Computed values

Cd3ZnTe2S2 in Pmm2 by HSE06 → cell volume per atom 29 Å³/atom